WMoC (I-4m2) by r²SCAN -> formation energy from the elements -0.1 eV atom⁻¹
half-Heusler LiInGe by PET-OMAD-S (machine-learned potential) (remark: without LO-TO splitting) -> highest Γ-point phonon frequency 258 cm-1